Computed values

| compound | space group | system | theory | remark | result |
|---|---|---|---|---|---|
| diffusion of the pair of substitutional S and a vacancy on Sc sites along the Σ5 (310)[001] symmetric tilt grain boundary in L12 Al3Sc | - | - | PBEsol | not checked against measurements | defect segregation energy, E<sub>seg</sub>, from the Al<sub>3</sub>Sc bulk to the boundary (negative for attraction) -1.75 eV |
| zinc-blende CdTe | F-43m | vacancy of Cd, charge -2 | r2SCAN | such values missed their lab check, which had only other elements | Te 3d binding-energy shift from the defect-free crystal in the initial-state approximation (average of 4 atoms 2.6 Å from the defect center) -0.97 eV; Cd 3d binding-energy shift from the defect-free crystal in the initial-state approximation (average of 12 atoms 4.5 Å from the defect center) -0.61 eV |
| atomic Si adsorbed on Si-terminated Mo3Si(110) precovered with 17.7 F per nm² | - | surface cell area 1.35 nm² | optB88-vdW//rev-vdW-DF2 | the same calculation in rev-vdW-DF2 missed its lab check on clean surfaces; the surface itself rearranges; the layer rearranges into a higher form than its reference, and a lower one may exist; an adsorbed state may be short-lived | E<sub>form</sub> using SiH<sub>4</sub> gas and H<sub>2</sub> gas as references 2.63 eV; E<sub>ads</sub> − E<sub>ads</sub>(clean surface), positive if weaker 3.02 eV |
| gaseous ZnEt2(NCMe) | - | name: (acetonitrile)diethylzinc | binary-encounter-Bethe (BEB) theory on G0W0 levels//ωB97X-D3(BJ) | not checked against measurements | total electron-impact ionization cross section Q<sub>ion</sub>(70 eV) 22.5 Å²; total electron-impact ionization cross section Q<sub>ion</sub>(100 eV) 22.1 Å²; total electron-impact ionization cross section Q<sub>ion</sub>(200 eV) 18.0 Å²; total electron-impact ionization cross section Q<sub>ion</sub>(500 eV) 11.0 Å²; total electron-impact ionization cross section Q<sub>ion</sub>(1000 eV) 6.85 Å² |
| polar orthorhombic (Pca21) ZrO2 with Zn on 6.25% of the cation sites and Mo on 6.25% of the cation sites | - | stress-free, one quasi-random Zr28Zn2Mo2O64 cell, single domain, axis 1 the long one and 3 along the polarization as counted from fluorite | r2SCAN+rVV10 | not checked against measurements | elastic constant C<sub>44</sub> 77 GPa; elastic constant C<sub>55</sub> 73 GPa; elastic constant C<sub>66</sub> 101 GPa |
| reaction Ti(N(CH3)2)4* → Ti(N(CH3)2)3* + N(CH3)2* on Si/Ti-terminated C54-TiSi2(131) (axes a < b < c) | - | - | r2SCAN+rVV10//rev-vdW-DF2 | the same calculation in rev-vdW-DF2 missed its lab check; no saddle, as the path falls straight to the products | E<sub>max</sub>(proposed path) − E(adsorbed reactant) 0.20 eV; barrier along the proposed path, relative to the gas-phase reactant -2.90 eV |
| aqueous equilibrium [Ba(C6H5O7)(H2O)5]⁻ + 2 H2O ⇌ [Ba(C6H5O7)(OH)(H2O)6]²⁻ + H⁺ | - | ligand, in any protonation state: citrate | r2SCAN-D4/SMD//B3LYP-D4 with no outer waters and a literature proton hydration energy | the same calculation in ωB97M-V/SMD missed its lab check; the method's mean absolute error on like measurements is 4.0 log units | pK_a at 25 °C 18.4 |
| monoclinic ZrO<sub>2</sub> | - | substitutional molybdenum impurity at the zirconium site, charge +1, spin 1/2, about C1 symmetry, nucleus: O with 1 Mo at 1.88 Å and 2 Zr at 2.20 to 2.22 Å, 1.88 Å from the atom with the most spin | HSE06 | - | ¹⁷O isotropic hyperfine coupling constant 3.20 MHz; axial component of the ¹⁷O hyperfine tensor, (A∥ − A<sub>iso</sub>)/2 -7.93 MHz; electric quadrupole interaction constant eQV_zz/h of O-17 3.23 MHz; electric field gradient asymmetry parameter 0.63; N↑ − N↓ in the atom's Voronoi cell 0.027 electrons; p contribution to the site's PAW-sphere spin magnetisation 0.004 electrons |
| amorphous indium gallium oxide with an atomic In:Ga ratio of 1:5 | - | O atom (bonded to 3 Ga at 1.85 to 1.99 Å), pristine structure from quench run 5 | HSE06 on r2SCAN geometries | such values missed their lab check; a learned potential made the glass | C_Q(¹⁷O) 5.74 MHz |
| bilayer of BiTeCl (Te-Bi-Cl from the bottom) in AbC BaC stacking | - | stacking notation starts at the bottom, capitals mark anions | optB86b-vdW | not checked against measurements; sensitive to the choice of valence shells | relative energy ΔE (reference: AbC AcB stacking) -5.87 meV per unit cell; d<sub>int</sub> (distance between the layers' facing atomic planes) 2.966 Å |
| Si(100)-(2×1) with 0.5 ML NH<sub>2</sub> and 0.5 ML H (one of each on every dimer, NH<sub>2</sub> all on one side of the row) | - | band of the symmetric C-H stretch of CH3 bonded to N (3 modes per cell) at the reacting site after the step N-H* + Hf(NEtMe)4 → N-Hf(NEtMe)3* + HNEtMe, cell area 1.2 nm² | r2SCAN+rVV10 | the product may have lower forms | harmonic band position averaged over modes with intensities as weights 2928 cm^-1; Morse-corrected vibrational frequency 2792 cm^-1; harmonic frequency of the deuterated isotopologue (D replacing H) 2103 cm^-1 |
| hydroxylated α-cristobalite SiO<sub>2</sub>(101) (single silanols, 4.9 OH/nm²) | - | reaction O-Si(OEt)3* + N2H4 → O-Si(OEt)2(NHNH2)* + EtOH (co-reactant's ligand exchange; following O-H* + Si(OEt)4 → O-Si(OEt)3* + EtOH; the grafted Si is bonded to one O of the surface), 1.63 nm² supercell | transition-state theory on r2SCAN+rVV10 | this method missed its lab check on barriers; a higher saddle may lie on the way; the products lie above the transition state | log10(k<sub>f</sub>/s⁻¹) at 400 °C starting from the adsorbed pre-reaction complex 2.1 |
| amorphous oxide with a metal composition of In:Ga:Zn = 3:1:1 | - | O atom (bonded to 3 In and 1 Zn at 1.90 to 2.35 Å), pristine structure from quench run 7 | r2SCAN | such values missed their lab check; a learned potential made the glass; the sign means little, as η is near 1 | C_Q(¹⁷O) 3.15 MHz; quadrupolar asymmetry parameter η<sub>Q</sub> 0.96 |
| anatase TiO2 | I41/amd | Ni on Ti's site, charge -2, spin 1, about D2d symmetry, nucleus: O with 2 Ti at 1.83 to 1.91 Å and 1 Ni at 2.01 Å, 2.01 Å from the atom with the most spin, mean of 4 alike | DD-PBE0 on HSE06 geometries | - | ¹⁷O isotropic hyperfine coupling constant -23.7 MHz; axial component of the ¹⁷O hyperfine tensor, (A∥ − A<sub>iso</sub>)/2 -3.22 MHz; electric quadrupole interaction constant eQV_zz/h of O-17 -1.31 MHz; N↑ − N↓ in the atom's Voronoi cell 0.032 electrons |
| SiH(GeH<sub>3</sub>)<sub>2</sub>-H + ClO⁻ reaction (Si-H oxidation in water, cluster model of SiGe) | - | with 3 extra water molecules treated explicitly, 1 mol L⁻¹ etchant, oxidation via a multistep mechanism | PBE0-D3(BJ)/SMD//B3LYP-D4 | this method missed its lab check; the change with temperature is unreliable; only the oxidant's O transfer was searched, and its Cl transfer may be much faster | per-bond log10 TST rate (rate in s⁻¹) for 1 M etchant at T = 80 °C -0.2 |
| SiO<sub>2</sub> over Si<sub>3</sub>N<sub>4</sub> | - | added Sb atom (bonded to 3 N at 2.11 to 2.43 Å and 1 Si at 2.62 Å; 6.5 Å into the amorphous Si3N4 from the interface) at a Si dangling bond (backed by three N) with Sb in place of the Si (charge -2; 6.5 Å into the amorphous Si3N4 from the interface) in a stack | r2SCAN ΔSCF on HSE06 geometries | atoms' shifts narrowly missed their lab check; one small model of the interface; the defect has rebonded away from its first site | Sb 3d binding energy relative to gas-phase SbH<sub>3</sub> (solid referenced to the valence band maximum of amorphous Si<sub>3</sub>N<sub>4</sub>, gas to the vacuum level) -8.94 eV |
| amorphous indium gallium oxide with an atomic In:Ga ratio of 1:1 | - | O atom (bonded to 2 In and 2 Ga; 3.06 Å from the defect) at an O vacancy with one H 3.3 Å away (charge -1; as H on metal; the missing O was bonded to 1 In and 2 Ga; the metals nearest to the vacant site are In at 1.5 Å, Ga at 1.7 Å, Ga at 2.7 Å, Ga at 3.5 Å and In at 3.7 Å) | HSE06 on r2SCAN geometries | such values missed their lab check; a learned potential made the glass; metals trap two of the electrons, and in HSE06 such forms are almost never as stable as charge +1 | C_Q(¹⁷O) -2.57 MHz |
| amorphous oxide with a metal composition of In:Ga:Zn = 2:1:3 | - | O atom (bonded to 1 In and 3 Zn; 3.38 Å from the defect) at an O vacancy holding one H (charge +1; as H on metal; the missing O was bonded to 1 In, 1 Ga and 2 Zn; nearest metals Zn at 1.8 Å, Zn at 1.9 Å, In at 2.2 Å, Ga at 2.3 Å and Zn at 3.4 Å) | r2SCAN | such values missed their lab check; a learned potential made the glass | C_Q(¹⁷O) 2.55 MHz; quadrupolar asymmetry parameter η<sub>Q</sub> 0.85 |
| gas-phase dissociative ionization e⁻ + Si(OMe)3(Me-amd) → Si(OMe)2(Me-amd) + OCH3⁺ (rearranged) + 2 e⁻ | - | Me-amd: N,N'-dimethylacetamidinato | ωB97M-V//ωB97X-D3(BJ) | not checked against measurements | thermochemical threshold at 0 K 11.89 eV |
| gaseous MoO(NH2)2 | - | name: diamidooxomolybdenum | G0W0@ωB97X-D3(BJ)//ωB97X-D3(BJ) | not checked against measurements; a ground state's spin is unsure | binding energy of the occupied level numbered 7 from the HOMO, degenerate sets counted once 14.5 eV; binding energy of the occupied level numbered 8 from the HOMO, degenerate sets counted once 17.0 eV; binding energy of the occupied level numbered 9 from the HOMO, degenerate sets counted once 26.5 eV; binding energy of the occupied level numbered 10 from the HOMO, degenerate sets counted once 27.5 eV |
| bare MgO(100) | - | C atom (bonded to 3 H and C; one of 3 alike) of intact adsorbed AlEt3, coverage 0.71 per nm² | r2SCAN ΔSCF on r2SCAN+rVV10 geometries | its lab check passed, but had no case like this | C 1s core-level binding energy (CLBE, from the surface's pre-adsorption vacuum level, aligned to one measured peak) 288.94 eV |
| HfZrO<sub>4</sub> | No. 7 | pair made of a substitutional strontium impurity at the hafnium site and a substitutional lanthanum impurity at the zirconium site, polar orthorhombic phase, Hf and Zr in alternate (001) planes, charge 0, spin 1/2, about C1 symmetry, nucleus: O with 2 Zr at 2.06 to 2.13 Å and 1 Hf at 2.15 Å, 2.75 Å from the atom with the most spin | r2SCAN on HSE06 geometries | the defect's images may have set the spin's place; in a test radical the isotropic part was over 25% off the all-electron value | ¹⁷O isotropic hyperfine coupling constant -5.74 MHz; axial component of the ¹⁷O hyperfine tensor, (A∥ − A<sub>iso</sub>)/2 -5.83 MHz |
| the aqueous cleavage of the Si-N bond of Si(NH2)2(OH)-NHSiH3 (a cluster model of silicon nitride) by HF2⁻ | - | 1 further explicit water, etchant at 1 mol/L, associative path | PBE0-D3(BJ)/SMD//B3LYP-D4 | this method missed its lab check; with so few waters the separated reactants lie too high, so the etchant seems too reactive | ΔG(INT3, adduct) vs. separated reactants at 25 °C 47.2 kJ mol⁻¹; Gibbs free energy of the fourth transition state (Si-N bond cleavage) relative to the separated reactants at 25 °C 50.0 kJ mol⁻¹; product-complex free energy at 25 °C, referenced to the free reactants -23.1 kJ mol⁻¹ |
| a Ge dangling bond (backed by two Si and one Ge) near the interface of SiO2 on relaxed Si0.75Ge0.25(001) | - | 0.9 Å into the Si0.75Ge0.25 from interface 1, total charge 0, reaction: Ge-H → bare Ge + H in a nearby bond | HSE06 | one path at one site in one model; more than one step, with one saddle converged; this method missed its lab check | forward energy barrier 2.19 eV |
| hydroxyl-covered monoclinic HfO<sub>2</sub>(-111) with OH densities of 2.3 nm⁻² (terminal) and 2.3 nm⁻² (bridging) | - | O atom (in C4H13N2OZr; bonded to H and Zr) of the adsorbed product of the step O-Zr(NMe2)3* + H2O → O-Zr(NMe2)2(OH)* + HNMe2 (earlier: Zr(NMe2)4 binds at O-H and loses NMe2 as HNMe2), surface coverage 0.76 nm⁻² | r2SCAN on r2SCAN+rVV10 geometries | the product may have lower forms | ground-state QTAIM charge of O -1.31 e; final-state Bader charge of O, including the core-hole charge -0.94 e; adsorbate's uptake of Bader electrons in response to core ionisation (overstates the charge transfer) 0.24 |
| (111) face of TiN with NH filling all positions of the missing next nitrogen layer | - | reacted HBr (split into Br (with no bond to the surface) and H (on N)), surface coverage 1.08 nm⁻² | r2SCAN on r2SCAN+rVV10 geometries | an idealized termination; other products may be lower | Φ (with adsorbate) 4.76 eV |
| WCl<sub>6</sub>* + Si* → WCl<sub>5</sub>* + SiCl* on Si-terminated tetragonal WSi<sub>2</sub>(112) with a Si precoverage of 14.5 per nm² | - | surface cell area 1.24 nm² | rev-vdW-DF2 | this method missed its lab check on clean surfaces' barriers; the surface itself rearranges; the layer rearranges into a lower form than its reference; the search may have missed a lower arrangement of the layer | reverse activation barrier from the separately adsorbed products 2.48 eV |
| ruthenium at the [1-10] tilt Σ3 (112) symmetric coincidence-site-lattice grain boundary in BCC W | - | Γ = 1/0.74 atoms/nm² | PBEsol | the same calculation in r2SCAN missed its lab check | lowest segregation energy, referenced to a substitutional site in bulk W (negative values favour segregation) -0.59 eV |
| Fd-3m diamond doped to a level of 5.5×10²¹/cm³ by replacing 3.12% of its C with Ga | - | neutral dopants arranged periodically, fixed undoped r2SCAN cell, without spin-orbit interaction | LAK on r2SCAN geometries | not checked against measurements; its carriers are neither clearly free nor bound; the valence band edge is ill-defined | valence band edge shift due to doping (lowest split component) -1.483 eV; SW of the lowest VBM sublevel 30 %; doping shift ΔE<sub>v</sub> of the second-lowest-energy component of the split VB edge 1.011 eV; spectral weight of the second-lowest VBM-derived level 63 % |
| beta-Ga<sub>2</sub>O<sub>3</sub> | - | pair made of an oxygen vacancy and a substitutional sulfur impurity at the oxygen site, on O bonded to 3 Ga at 1.91 Å on average and O bonded to 3 Ga at 1.87 Å on average, magnetization 1 μB per cell at charge +1 and 0 μB per cell at charge 0, not the lowest-energy form at charge +1 | HSE06 | one charge is never the lowest (negative U) | mass-weighted displacement ΔQ between charge states +1 and 0 3.46 amu^½ Å; largest atomic displacement between the +1 and 0 charge states 0.28 Å |
| amorphous indium zinc oxide with an atomic In:Zn ratio of 1:1 | - | O atom (bonded to 2 In and 2 Zn; 3.68 Å from the defect) at an O vacancy (charge +2; the missing O was bonded to 1 In and 3 Zn; nearest metals In at 1.9 Å, Zn at 2.2 Å, Zn at 2.6 Å, Zn at 3.0 Å and Zn at 3.3 Å) | HSE06 on r2SCAN geometries | such values missed their lab check; a learned potential made the glass; includes a lasting rearrangement of the glass | C_Q(¹⁷O) -1.61 MHz |
| wurtzite InN | - | substitutional cadmium impurity at the indium site, using elemental reference phases for the atomic chemical potentials | HSE06 | an unsure finite-size correction; not checked against measurements | defect formation energy at the valence band maximum (q = -1) 3.00 eV |